Relaxed structures from a DFT study of these cases:
- bis(ethylcyclopentadienyl)ruthenium adsorbed on a full inhibitor layer of 3-hexyne (bound by hexyne + H* → C6H11*; 2.7 per nm²) on amorphous MoO3 with 4.1 OH per nm² (a model of molybdenum's native oxide)
- the reaction O-H* + Ru(EtCp)2 → O-Ru(EtCp)* + EtCpH (Ru(EtCp)2 = bis(ethylcyclopentadienyl)ruthenium) at a full inhibitor layer of 3-hexyne (bound by hexyne + H* → C6H11*; 2.7 per nm²) on amorphous MoO3 with 4.1 OH per nm² (a model of molybdenum's native oxide)
- the reaction Ru(EtCp)2 → C14H17Ru* + H* (by C-H scission; Ru(EtCp)2 = bis(ethylcyclopentadienyl)ruthenium) at a full inhibitor layer of 3-hexyne (bound by hexyne + H* → C6H11*; 2.7 per nm²) on amorphous MoO3 with 4.1 OH per nm² (a model of molybdenum's native oxide)
- bis(ethylcyclopentadienyl)ruthenium adsorbed on a full inhibitor layer of 3-hexyne (bound by hexyne + H* → C6H11*; 2.7 per nm²), less one molecule per cell, on amorphous MoO3 with 4.1 OH per nm² (a model of molybdenum's native oxide)
- the reaction Ru(EtCp)2 → C14H17Ru* + H* (by C-H scission, and then H2O leaves to the gas; Ru(EtCp)2 = bis(ethylcyclopentadienyl)ruthenium) at a full inhibitor layer of 3-hexyne (bound by hexyne + H* → C6H11*; 2.7 per nm²), less one molecule per cell, on amorphous MoO3 with 4.1 OH per nm² (a model of molybdenum's native oxide)
- the reaction O-H* + Ru(EtCp)2 → O-Ru(EtCp)* + EtCpH (Ru(EtCp)2 = bis(ethylcyclopentadienyl)ruthenium) at a full inhibitor layer of 3-hexyne (bound by hexyne + H* → C6H11*; 2.7 per nm²), less one molecule per cell, on amorphous MoO3 with 4.1 OH per nm² (a model of molybdenum's native oxide)
- the reaction O-[C6H11]* + Ru(EtCp)2 → O-Ru(EtCp)* + [C6H11]EtCp (Ru(EtCp)2 = bis(ethylcyclopentadienyl)ruthenium) at a full inhibitor layer of 3-hexyne (bound by hexyne + H* → C6H11*; 2.7 per nm²), less one molecule per cell, on amorphous MoO3 with 4.1 OH per nm² (a model of molybdenum's native oxide)

They can include metastable forms and reference structures, such as a clean host or a free molecule. Learned potentials proposed many of the starting structures, and made any amorphous part.

A slab (C32H54Mo24O75Ru), relaxed in r2SCAN+rVV10 with the first 43 atoms held:
186
Lattice="13 0 0 -6.5 11.2583 0 0 0 32.5" pbc="T T F"
O -2.151 4.494 6
O -0.95 9.185 7.229
O 8.567 1.091 7.396
Mo -2.117 4.834 7.626
O -1.539 6.527 7.747
O 6.435 5.624 7.984
O 9.152 5.327 8.115
O -0.499 4.087 8.322
O 10.257 3.019 8.43
O 5.813 8.746 8.506
O 2.169 2.164 8.592
O 3.189 4.625 8.637
Mo -1.074 8.255 8.609
O 0.763 7.199 8.722
Mo 8.963 1.84 8.828
O 2.924 8.847 8.979
O 7.749 3.328 9.081
Mo 7.602 5.463 9.164
O -2.623 8.65 9.317
O 4.824 2.537 9.488
Mo 2.947 3.269 9.6
O 0.022 9.267 9.84
O 9.829 0.616 9.915
O -0.38 1.605 9.937
O 7.693 7.056 9.885
Mo 1.635 8.255 9.87
Mo -0.291 3.282 9.985
O -5.095 9.765 10.029
O 7.378 1.193 10.089
Mo 6.277 8.704 10.109
O -2.503 11.09 10.23
Mo 6.331 2.698 10.397
O 1.331 3.843 10.587
O 6.424 4.612 10.554
O -1.199 6.78 10.633
O 5.244 7.024 10.683
O 5.21 9.742 10.908
Mo -3.538 9.984 10.949
O 9.081 5.018 10.977
O -1.529 3.874 11.064
O 2.178 7.141 11.236
O 3.85 4.557 11.278
O 2.118 9.838 11.312
O 3.039 2.053 11.458
Mo 9.024 0.255 11.625
O 9.068 2.453 11.719
Mo 4.907 5.76 11.884
O -2.695 8.6 11.994
O 5.973 2.44 12.054
Mo 9.654 4.048 12.297
Mo -1.503 7.232 12.255
O 7.2 8.284 12.376
O -4.088 10.893 12.352
O 10.325 0.198 12.666
O 7.539 0.513 12.848
O 0.16 7.726 12.778
O 0.854 2.036 13.042
O -2.143 5.758 12.953
Mo 2.757 1.696 13.139
O 6.111 5.081 13.053
O 3.933 6.691 13.081
Mo 1.987 7.121 13.208
O 11.095 3.118 13.502
O 4.565 0.743 13.6
O 8.588 4.418 13.623
O 3.315 3.09 13.893
O 1.534 5.674 13.945
Mo 6.286 1.173 13.986
Mo 7.124 8.384 14.107
Mo -0.518 2.317 14.264
O 2.235 8.327 14.397
O -1.843 8.014 14.474
O 6.557 2.85 14.639
O 5.782 9.425 14.603
O 6.91 6.754 14.782
O -4.363 8.959 14.834
O 2.184 0.733 14.909
Mo 6.636 4.761 14.914
O 11.997 0.815 14.991
H 2.891 9.656 15.013
H -2.226 10.699 14.974
O 6.572 0.219 15.336
O 3.354 10.453 15.388
O 0.085 3.322 15.508
O 5.167 4.898 15.691
O -2.461 10.35 15.854
H 0.404 6.505 16.026
Mo -2.602 8.236 15.992
O 7.821 4.762 16.246
H -0.847 4.473 16.259
O -3.451 6.713 16.259
H 2.878 6.724 16.302
Mo 4.964 10.374 16.266
O 9.835 3.023 16.385
Mo -4.307 11.068 16.441
O -1.468 5.128 16.656
O -6.04 10.663 16.662
H 1.856 4.494 16.913
Mo 9.742 4.637 16.897
C 0.864 7.019 16.862
H 4.96 2.518 17.139
O -1.191 8.093 17.129
O 4.831 8.898 17.06
C 2.257 6.614 17.198
H 7.494 7.35 17.324
O -3.833 9.284 17.417
C 0.104 7.889 17.538
O 11.09 0.31 17.592
O 2.54 0.935 17.642
H 1.372 10.348 17.563
H 6.247 1.449 17.718
H -0.11 2.036 17.684
C 2.316 5.152 17.654
H 6.448 3.194 17.82
H 3.352 4.833 17.784
C 5.722 2.384 17.912
H 5.145 6.512 17.93
H -0.348 10.556 17.857
H 2.697 7.269 17.954
C 7.521 7.831 18.297
C 0.584 10.208 18.306
H 6.356 5.337 18.442
C -0.801 2.124 18.517
C -4.64 8.849 18.472
C 11.186 1.246 18.567
O 9.495 4.62 18.57
H 1.789 5.023 18.601
C 0.466 8.74 18.709
C 5.729 6.163 18.783
H -0.406 4.138 18.981
H 9.134 1.274 19.058
H 1.404 8.378 19.132
H 0.803 10.837 19.17
C 5.076 2.391 19.299
C 6.583 7.294 19.338
H 4.348 1.58 19.375
H 4.513 3.321 19.425
H -2.421 10.276 19.367
C -0.504 3.185 19.516
H 5.038 5.777 19.535
H -0.303 8.622 19.48
H 3.501 10.196 19.486
H -4.903 10.674 19.52
C 10.089 1.109 19.572
H 1.629 2.742 19.577
H 5.932 8.098 19.704
C -4.481 9.677 19.705
H -1.329 3.311 20.219
H 7.15 6.943 20.209
C -3.028 9.825 20.154
C 3.594 10.988 20.233
H 10.177 1.898 20.318
C 0.799 2.898 20.27
C 6.075 2.27 20.407
H -2.598 8.851 20.401
H 6.964 4.322 20.508
H -5.082 9.227 20.497
H 4.523 10.824 20.783
H 0.698 1.994 20.877
C 6.933 3.311 20.887
H 1.054 3.728 20.933
H 2.759 10.898 20.929
H 5.902 0.131 21.044
H -2.963 10.465 21.036
C 6.384 1.09 21.162
H 3.449 4.957 21.243
H 4.361 7.21 21.673
C 7.752 2.785 21.931
H 5.648 6.029 21.958
C 7.413 1.407 22.104
H 2.776 2.443 22.158
C 3.656 5.251 22.278
C 4.676 6.381 22.309
Ru 5.655 2.617 22.518
H 8.498 3.331 22.488
H 2.703 5.613 22.684
H 7.852 0.73 22.821
C 3.518 2.723 22.89
C 4.072 4.035 23.046
H 4.805 6.769 23.321
C 4.117 1.857 23.856
H 3.904 0.807 23.988
C 5.022 3.965 24.117
H 5.62 4.784 24.486
C 5.05 2.627 24.615
H 5.667 2.262 25.421

A slab (C32H54Mo24O75Ru), relaxed in r2SCAN+rVV10 with the first 43 atoms held:
186
Lattice="13 0 0 -6.5 11.2583 0 0 0 32.5" pbc="T T F"
O -2.151 4.494 6
O -0.95 9.185 7.229
O 8.567 1.091 7.396
Mo -2.117 4.834 7.626
O -1.539 6.527 7.747
O 6.435 5.624 7.984
O 9.152 5.327 8.115
O -0.499 4.087 8.322
O 10.257 3.019 8.43
O 5.813 8.746 8.506
O 2.169 2.164 8.592
O 3.189 4.625 8.637
Mo -1.074 8.255 8.609
O 0.763 7.199 8.722
Mo 8.963 1.84 8.828
O 2.924 8.847 8.979
O 7.749 3.328 9.081
Mo 7.602 5.463 9.164
O -2.623 8.65 9.317
O 4.824 2.537 9.488
Mo 2.947 3.269 9.6
O 0.022 9.267 9.84
O 9.829 0.616 9.915
O -0.38 1.605 9.937
O 7.693 7.056 9.885
Mo 1.635 8.255 9.87
Mo -0.291 3.282 9.985
O -5.095 9.765 10.029
O 7.378 1.193 10.089
Mo 6.277 8.704 10.109
O -2.503 11.09 10.23
Mo 6.331 2.698 10.397
O 1.331 3.843 10.587
O 6.424 4.612 10.554
O -1.199 6.78 10.633
O 5.244 7.024 10.683
O 5.21 9.742 10.908
Mo -3.538 9.984 10.949
O 9.081 5.018 10.977
O -1.529 3.874 11.064
O 2.178 7.141 11.236
O 3.85 4.557 11.278
O 2.118 9.838 11.312
O 3.039 2.054 11.461
Mo 9.025 0.254 11.625
O 9.065 2.453 11.72
Mo 4.908 5.759 11.885
O -2.697 8.6 11.993
O 5.972 2.437 12.053
Mo 9.654 4.046 12.296
Mo -1.501 7.234 12.255
O 7.188 8.287 12.38
O -4.089 10.894 12.352
O 10.325 0.198 12.668
O 7.537 0.508 12.846
O 0.162 7.727 12.775
O -2.142 5.762 12.957
Mo 2.758 1.697 13.142
O 0.858 2.049 13.052
O 6.109 5.08 13.053
O 3.933 6.692 13.082
Mo 1.992 7.127 13.208
O 11.093 3.12 13.501
O 4.564 0.741 13.606
O 8.587 4.418 13.62
O 3.322 3.089 13.896
Mo 6.288 1.167 13.988
O 1.534 5.687 13.956
Mo 7.119 8.382 14.112
Mo -0.52 2.323 14.269
O 2.236 8.343 14.387
O -1.838 8.032 14.469
O 6.569 2.843 14.637
O 5.774 9.414 14.621
O 6.917 6.75 14.78
O -4.362 8.956 14.833
O 2.181 0.732 14.913
Mo 6.651 4.754 14.914
O 12.002 0.812 14.98
H 2.886 9.667 15.013
H -2.225 10.706 14.987
O 6.574 0.209 15.336
O 3.351 10.461 15.394
O 0.068 3.325 15.523
O 5.182 4.892 15.692
O -2.465 10.35 15.864
H 0.42 6.573 16.016
Mo -2.609 8.236 15.982
O 7.834 4.76 16.243
O -3.425 6.687 16.234
H -0.82 4.478 16.338
Mo 4.958 10.388 16.275
O 9.851 3.041 16.394
H 2.902 6.861 16.363
Mo -4.312 11.064 16.443
H 1.93 4.569 16.708
O -6.045 10.663 16.665
O -1.435 5.116 16.772
Mo 9.76 4.649 16.926
C 0.864 7.069 16.872
H 4.951 2.494 17.035
O -1.207 8.101 17.128
O 4.819 8.925 17.09
C 2.251 6.659 17.22
H 7.54 7.266 17.324
O -3.851 9.266 17.411
C 2.317 5.161 17.54
O 11.093 0.346 17.581
O 2.534 0.927 17.649
C 0.082 7.915 17.557
H 6.174 1.386 17.677
H 6.472 3.12 17.688
H 3.349 4.854 17.715
H 1.211 10.45 17.699
H -0.033 1.99 17.77
C 5.701 2.357 17.819
H 5.068 6.577 17.983
H -0.524 10.529 17.971
H 2.648 7.247 18.05
H 6.257 5.321 18.322
C 7.541 7.763 18.289
H 1.727 4.929 18.429
C 0.423 10.226 18.422
C -4.661 8.817 18.457
C 11.194 1.266 18.574
C -0.749 2.091 18.582
O 9.455 4.624 18.59
C 5.694 6.145 18.765
C 0.398 8.736 18.761
H 9.124 1.353 18.96
H -0.375 4.092 19.125
C 5.052 2.477 19.196
H 1.358 8.416 19.166
H 4.281 1.711 19.315
H 4.537 3.44 19.262
C 6.633 7.195 19.34
H 0.584 10.831 19.315
H -2.47 10.259 19.437
C 10.047 1.174 19.526
H 5.046 5.728 19.539
H -0.359 8.54 19.526
H 3.39 10.264 19.487
H -4.949 10.655 19.48
H 1.713 2.741 19.584
C -0.434 3.112 19.617
C -4.543 9.656 19.687
H 6.046 7.997 19.802
H 7.287 4.212 20.134
H 7.231 6.753 20.146
C -3.107 9.793 20.191
C 3.478 11.071 20.218
H 10.117 1.978 20.256
C 6.034 2.361 20.32
C 0.901 2.817 20.31
H -1.235 3.187 20.354
H -2.688 8.815 20.437
H -5.174 9.215 20.46
C 7.067 3.295 20.658
H 4.377 10.89 20.812
H 0.853 1.869 20.851
H 2.612 11.026 20.88
H 1.15 3.605 21.024
H -3.078 10.415 21.087
H 5.504 0.394 21.24
C 6.14 1.266 21.238
H 3.401 4.72 21.61
C 7.789 2.785 21.78
H 5.283 6.592 21.759
C 7.215 1.528 22.142
Ru 5.704 3.086 22.35
H 8.63 3.261 22.262
H 7.588 5.808 22.409
C 3.932 4.343 22.473
H 7.363 7.537 22.73
C 5.537 6.37 22.798
H 7.541 0.888 22.947
H 2.914 2.391 22.883
C 7.037 6.533 23.01
C 3.675 3.111 23.145
C 5.014 5.01 23.134
H 5.003 7.111 23.407
H 7.312 6.377 24.055
C 4.598 3.005 24.229
C 5.419 4.173 24.223
H 4.657 2.192 24.936
H 6.206 4.391 24.928

A slab (C18H36Mo24O75), relaxed in r2SCAN+rVV10 with the first 43 atoms held:
153
Lattice="13 0 0 -6.5 11.2583 0 0 0 30" pbc="T T F"
O -2.151 4.494 6
O -0.95 9.185 7.229
O 8.567 1.091 7.396
Mo -2.117 4.834 7.626
O -1.539 6.527 7.747
O 6.435 5.624 7.984
O 9.152 5.327 8.115
O -0.499 4.087 8.322
O 10.257 3.019 8.43
O 5.813 8.746 8.506
O 2.169 2.164 8.592
O 3.189 4.625 8.637
Mo -1.074 8.255 8.609
O 0.763 7.199 8.722
Mo 8.963 1.84 8.828
O 2.924 8.847 8.979
O 7.749 3.328 9.081
Mo 7.602 5.463 9.164
O -2.623 8.65 9.317
O 4.824 2.537 9.488
Mo 2.947 3.269 9.6
O 0.022 9.267 9.84
O 9.829 0.616 9.915
O -0.38 1.605 9.937
O 7.693 7.056 9.885
Mo 1.635 8.255 9.87
Mo -0.291 3.282 9.985
O -5.095 9.765 10.029
O 7.378 1.193 10.089
Mo 6.277 8.704 10.109
O -2.503 11.09 10.23
Mo 6.331 2.698 10.397
O 1.331 3.843 10.587
O 6.424 4.612 10.554
O -1.199 6.78 10.633
O 5.244 7.024 10.683
O 5.21 9.742 10.908
Mo -3.538 9.984 10.949
O 9.081 5.018 10.977
O -1.529 3.874 11.064
O 2.178 7.141 11.236
O 3.85 4.557 11.278
O 2.118 9.838 11.312
O 3.01 2.058 11.45
Mo 9.015 0.256 11.623
O 9.063 2.453 11.71
Mo 4.915 5.751 11.885
O -2.683 8.611 12.004
O 5.991 2.455 12.057
Mo 9.663 4.042 12.288
Mo -1.499 7.239 12.255
O 7.25 8.259 12.347
O -4.106 10.892 12.341
O 10.321 0.205 12.657
O 0.168 7.725 12.779
O 7.535 0.508 12.872
O 0.808 1.979 13.03
O -2.159 5.776 12.951
Mo 2.721 1.702 13.133
O 6.096 5.062 13.076
O 3.925 6.669 13.08
Mo 1.978 7.073 13.206
O 4.552 0.819 13.501
O 11.1 3.118 13.482
O 8.601 4.406 13.623
O 3.231 3.116 13.883
O 1.49 5.61 13.884
Mo 6.243 1.177 13.959
Mo 7.176 8.368 14.078
Mo -0.554 2.255 14.256
O 2.212 8.229 14.449
O -1.802 8.07 14.526
O 5.796 9.361 14.528
O 6.55 2.835 14.636
O 7.01 6.724 14.765
O -4.337 9.019 14.808
O 2.22 0.723 14.906
O 11.931 0.739 14.945
Mo 6.7 4.754 14.923
H 2.855 9.574 14.99
O 6.399 0.19 15.332
O 3.324 10.382 15.338
O 0.086 3.218 15.508
H -1.705 10.777 15.643
O 5.269 4.914 15.764
H -0.755 4.632 15.863
H 0.588 7.021 16.014
Mo -2.633 8.247 16.008
O -1.433 5.321 16.051
O -2.448 10.321 16.082
O 7.929 4.67 16.221
O -3.543 6.739 16.16
Mo 4.937 10.329 16.209
O 10.104 3.051 16.281
H 2.11 4.829 16.305
Mo -4.335 11.06 16.443
O -6.079 10.68 16.612
Mo 9.909 4.695 16.664
H 2.93 7.11 16.917
O 4.898 8.837 16.974
C 0.824 7.152 17.064
C 2.242 5.117 17.348
H 7.476 7.195 17.312
O -1.332 7.991 17.252
O -3.99 9.225 17.416
C 2.144 6.639 17.519
O 11.019 0.209 17.594
O 2.472 0.926 17.65
H 3.221 4.761 17.672
C -0.14 7.675 17.835
H 1.474 4.608 17.935
C 7.416 7.7 18.271
O 9.947 4.778 18.355
C -4.823 8.784 18.441
H 10.933 2.443 18.589
H 2.335 6.913 18.558
H 6.896 5.024 18.673
H 2.909 9.473 18.73
H 5.48 7.089 18.836
C 11.062 0.406 18.934
C 6.491 7.076 19.264
C -0.149 7.898 19.311
H 5.36 9.746 19.313
C 11.005 1.68 19.358
H -2.709 10.356 19.354
H -5.203 10.642 19.393
H -0.525 8.906 19.509
C 6.876 5.63 19.582
C -4.749 9.674 19.644
H -2.035 6.867 19.655
H 0.877 7.861 19.677
C 3.248 9.686 19.746
C 4.599 10.407 19.739
H -0.616 5.857 19.879
H 7.87 5.583 20.028
C -1.012 6.862 20.034
C -3.323 9.911 20.138
H 6.445 7.659 20.187
H 2.485 10.294 20.235
H 6.16 5.179 20.272
H 3.328 8.736 20.278
H 9.301 3.507 20.429
H -2.86 8.974 20.448
H 7.644 9.243 20.44
C 10.95 2.139 20.771
H 4.91 10.639 20.759
H -1.306 2.931 20.909
H 8.803 1.928 21.043
H -3.325 10.593 20.989
C 9.566 2.704 21.118
H -1.041 7.063 21.107
H 11.209 1.333 21.461
H 9.556 3.101 22.135

A slab (C32H54Mo24O75Ru), relaxed in r2SCAN+rVV10 with the first 43 atoms held:
186
Lattice="13 0 0 -6.5 11.2583 0 0 0 32.5" pbc="T T F"
O -2.151 4.494 6
O -0.95 9.185 7.229
O 8.567 1.091 7.396
Mo -2.117 4.834 7.626
O -1.539 6.527 7.747
O 6.435 5.624 7.984
O 9.152 5.327 8.115
O -0.499 4.087 8.322
O 10.257 3.019 8.43
O 5.813 8.746 8.506
O 2.169 2.164 8.592
O 3.189 4.625 8.637
Mo -1.074 8.255 8.609
O 0.763 7.199 8.722
Mo 8.963 1.84 8.828
O 2.924 8.847 8.979
O 7.749 3.328 9.081
Mo 7.602 5.463 9.164
O -2.623 8.65 9.317
O 4.824 2.537 9.488
Mo 2.947 3.269 9.6
O 0.022 9.267 9.84
O 9.829 0.616 9.915
O -0.38 1.605 9.937
O 7.693 7.056 9.885
Mo 1.635 8.255 9.87
Mo -0.291 3.282 9.985
O -5.095 9.765 10.029
O 7.378 1.193 10.089
Mo 6.277 8.704 10.109
O -2.503 11.09 10.23
Mo 6.331 2.698 10.397
O 1.331 3.843 10.587
O 6.424 4.612 10.554
O -1.199 6.78 10.633
O 5.244 7.024 10.683
O 5.21 9.742 10.908
Mo -3.538 9.984 10.949
O 9.081 5.018 10.977
O -1.529 3.874 11.064
O 2.178 7.141 11.236
O 3.85 4.557 11.278
O 2.118 9.838 11.312
O 3.01 2.067 11.49
Mo 9.004 0.256 11.623
O 9.057 2.461 11.713
Mo 4.912 5.756 11.887
O -2.712 8.583 11.974
O 5.976 2.449 12.052
Mo 9.673 4.042 12.278
Mo -1.496 7.242 12.257
O 7.23 8.287 12.344
O -4.089 10.885 12.357
O 10.309 0.222 12.661
O 0.176 7.754 12.75
O 7.507 0.493 12.841
O 0.784 1.947 13.025
O -2.127 5.765 12.959
O 6.122 5.089 13.056
O 3.922 6.671 13.084
Mo 2.723 1.686 13.164
Mo 1.976 7.116 13.201
O 11.096 3.094 13.482
O 4.522 0.843 13.602
O 8.612 4.424 13.614
O 3.164 3.111 13.938
O 1.486 5.675 13.919
Mo 6.257 1.162 13.987
Mo 7.129 8.401 14.073
Mo -0.531 2.298 14.27
O -1.798 8.123 14.412
O 2.245 8.311 14.406
O 5.745 9.387 14.524
O 6.629 2.833 14.619
O 7.007 6.756 14.755
O -4.408 9.082 14.828
Mo 6.787 4.763 14.886
H 2.919 9.668 14.898
O 2.078 0.751 14.978
O 11.971 0.849 15.113
O 6.523 0.209 15.344
O 3.378 10.474 15.264
O 0.133 3.364 15.434
O 5.338 4.873 15.715
Mo -2.546 8.397 15.929
H -0.664 4.721 15.973
O -2.597 10.312 15.983
O 7.998 4.77 16.197
H 3.166 6.145 16.15
O -3.421 6.838 16.165
Mo 4.93 10.343 16.244
O 10.142 3.24 16.328
H 1.201 7.946 16.34
O -1.261 5.403 16.362
Mo -4.336 10.941 16.409
H 1.845 5.078 16.6
O 6.878 10.541 16.662
H 7.328 2.202 16.808
Mo 9.983 4.879 16.761
H 4.977 1.486 16.916
O 4.707 8.83 16.936
C 2.655 5.691 16.999
O -1.177 8.231 17.125
H 5.018 3.232 17.205
H 7.569 6.971 17.312
C 1.027 7.536 17.329
H -0.032 2.003 17.369
H 3.37 5.036 17.497
O -3.983 9.137 17.495
O 10.834 0.185 17.63
C 5.306 2.263 17.614
O 2.482 0.739 17.751
C 6.833 2.173 17.776
C -0.198 7.638 17.851
C 2.141 6.771 17.954
H 5.673 5.293 18.232
H 2.972 7.443 18.193
H 7.126 1.237 18.256
C 7.578 7.424 18.295
C 0.127 2.215 18.415
H 7.211 3.005 18.372
H 0.63 4.365 18.363
H 4.974 6.896 18.375
O 9.875 4.915 18.458
C -4.749 8.564 18.474
H 2.805 9.603 18.531
C 10.164 0.253 18.805
H 10.371 2.325 18.824
H -2.073 11.12 18.825
C 4.649 2.024 18.914
C 0.489 3.464 18.941
C 5.534 6.134 18.915
H 1.82 6.327 18.902
H -1.733 7.153 19.224
C -0.642 7.179 19.207
H 12.836 0.21 19.391
C 10.02 1.46 19.381
Ru 2.099 1.922 19.411
H -0.317 6.148 19.356
C 6.874 6.684 19.384
H 5.161 9.236 19.39
C 3.207 10.197 19.357
C 4.636 0.654 19.546
C 0.078 1.256 19.488
H -4.5 10.348 19.6
H 4.134 4.019 19.662
H 7.507 5.853 19.723
C 4.118 2.95 19.799
H 4.931 5.804 19.764
C -4.688 9.29 19.79
H 5.629 0.447 19.98
H 2.377 10.37 20.045
H -0.361 9.115 20.149
C 4.323 9.423 20.064
H 6.727 7.326 20.257
C -0.097 8.069 20.325
H -2.617 8.933 20.312
H 7.34 9.226 20.287
C 0.688 3.319 20.356
H 8.84 3.716 20.383
H 0.993 8.013 20.368
H 3.962 8.452 20.41
H 7.547 2.523 20.511
C 3.586 0.857 20.608
C 0.404 1.946 20.69
C -3.608 8.733 20.718
C 9.545 1.703 20.774
H -3.713 7.652 20.832
C 3.529 2.245 20.915
C 8.514 2.823 20.918
H 1.347 5.283 20.852
H 4.69 9.98 20.93
H 9.176 0.782 21.232
H -1.172 5.116 21.216
H 3.313 0.092 21.32
C 0.89 4.42 21.344
H -0.5 7.776 21.296
H 10.435 1.99 21.356
H 0.435 1.518 21.682
H -3.662 9.184 21.713
H 3.203 2.698 21.839
H 8.371 3.08 21.97
C -0.45 4.815 21.977
H 1.577 4.104 22.134
H -0.877 3.971 22.523
H -0.32 5.642 22.677

A slab (C25H44Mo24O75Ru), relaxed in r2SCAN+rVV10 with the first 43 atoms held:
169
Lattice="13 0 0 -6.5 11.2583 0 0 0 32.5" pbc="T T F"
O -2.151 4.494 6
O -0.95 9.185 7.229
O 8.567 1.091 7.396
Mo -2.117 4.834 7.626
O -1.539 6.527 7.747
O 6.435 5.624 7.984
O 9.152 5.327 8.115
O -0.499 4.087 8.322
O 10.257 3.019 8.43
O 5.813 8.746 8.506
O 2.169 2.164 8.592
O 3.189 4.625 8.637
Mo -1.074 8.255 8.609
O 0.763 7.199 8.722
Mo 8.963 1.84 8.828
O 2.924 8.847 8.979
O 7.749 3.328 9.081
Mo 7.602 5.463 9.164
O -2.623 8.65 9.317
O 4.824 2.537 9.488
Mo 2.947 3.269 9.6
O 0.022 9.267 9.84
O 9.829 0.616 9.915
O -0.38 1.605 9.937
O 7.693 7.056 9.885
Mo 1.635 8.255 9.87
Mo -0.291 3.282 9.985
O -5.095 9.765 10.029
O 7.378 1.193 10.089
Mo 6.277 8.704 10.109
O -2.503 11.09 10.23
Mo 6.331 2.698 10.397
O 1.331 3.843 10.587
O 6.424 4.612 10.554
O -1.199 6.78 10.633
O 5.244 7.024 10.683
O 5.21 9.742 10.908
Mo -3.538 9.984 10.949
O 9.081 5.018 10.977
O -1.529 3.874 11.064
O 2.178 7.141 11.236
O 3.85 4.557 11.278
O 2.118 9.838 11.312
O 3.011 2.082 11.483
Mo 8.99 0.255 11.621
O 9.108 2.468 11.76
Mo 4.924 5.748 11.884
O -2.659 8.642 12.017
O 5.978 2.451 12.051
Mo -1.474 7.273 12.247
Mo 9.693 4.065 12.292
O 7.134 8.262 12.319
O -4.121 10.902 12.326
O 10.308 0.207 12.633
O 0.203 7.733 12.755
O 7.501 0.503 12.852
O 0.774 2.015 13.027
O -2.172 5.852 12.978
Mo 2.709 1.671 13.145
O 6.107 5.065 13.071
O 3.909 6.641 13.085
Mo 1.953 6.968 13.193
O 4.507 0.823 13.588
O -1.778 3.285 13.566
O 8.628 4.432 13.625
O 1.428 5.455 13.716
Mo 6.239 1.145 14.004
O 3.162 3.056 13.983
Mo 7.224 8.363 14.052
Mo -0.537 2.252 14.301
O -4.182 8.925 14.532
O 6.622 2.812 14.645
O 2.164 7.999 14.554
O -1.587 8.281 14.572
O 6.022 9.472 14.718
O 1.938 0.604 14.81
O 11.758 0.748 14.78
O 7.008 6.736 14.752
Mo 6.76 4.741 14.916
H 2.913 9.314 14.929
O 3.385 10.173 15.125
O 6.493 0.169 15.343
O 0.181 2.879 15.772
O 5.318 4.85 15.755
H -0.611 4.758 15.853
Mo -2.596 8.533 15.915
O -1.224 5.492 16.025
H 2.621 6.112 15.999
O -3.437 6.91 16.046
O -2.725 10.425 16.053
O 10.18 3.357 16.172
O 7.985 4.783 16.207
Mo 4.856 10.41 16.202
H 0.735 7.77 16.353
Mo -4.44 11.202 16.447
Mo 10.027 5.013 16.574
H 1.664 4.876 16.803
O -6.342 11.165 16.819
C 2.393 5.672 16.966
O 4.844 8.964 17.051
H 7.503 7.006 17.247
H 3.317 5.225 17.331
O -4.43 9.309 17.257
O 10.407 0.264 17.358
O 2.622 1.283 17.43
H 6.185 2.548 17.412
C 0.679 7.449 17.39
O -1.477 8.309 17.365
H 8.928 2.251 17.579
H 5.856 0.837 17.678
Ru 0.569 1.81 17.802
C 1.881 6.75 17.925
C -0.469 7.684 18.039
H 2.397 9.493 17.983
C 9.282 0.286 18.127
H 5.586 5.449 18.081
H 2.694 7.476 18.055
C 8.581 1.43 18.197
C 6.081 1.779 18.181
C 7.447 7.479 18.22
O 10.044 5.07 18.269
C 7.916 8.726 18.322
H 10.948 2.835 18.371
H 0.009 4.572 18.352
H 5.228 2.048 18.806
C -1.089 2.678 18.824
C 0.009 3.604 18.834
C 2.45 10.244 18.777
H 1.684 6.34 18.922
H 4.8 6.814 18.867
C 7.359 1.667 19.019
H 2.754 4.263 19.018
C 5.546 6.029 19.005
H 1.447 10.308 19.195
C 6.916 6.627 19.325
H -3.059 10.308 19.341
H -5.58 10.534 19.258
H 4.454 9.698 19.438
C -0.654 1.492 19.489
C 1.112 3.003 19.508
H 7.627 5.804 19.483
H -1.89 7.181 19.51
C -0.815 7.364 19.461
C -5.104 9.59 19.541
H 11.766 0.589 19.608
H 7.504 2.609 19.563
H -0.33 6.427 19.746
H 7.237 0.888 19.776
C 2.444 3.593 19.818
H 5.213 5.364 19.806
C 3.446 9.793 19.846
C 0.698 1.682 19.911
H 3.185 2.79 19.86
H -0.803 9.434 20.127
C -3.706 9.86 20.098
H 3.166 8.813 20.24
H 6.874 7.177 20.268
H 7.264 9.138 20.305
C -0.405 8.467 20.438
H -3.243 8.929 20.426
H 1.314 0.981 20.452
H 0.682 8.55 20.489
H 3.469 10.498 20.681
H -3.739 10.536 20.956
H 1.677 5.159 21.119
C 2.404 4.344 21.152
H 3.38 4.771 21.384
H -0.776 8.255 21.443
H 2.119 3.679 21.97
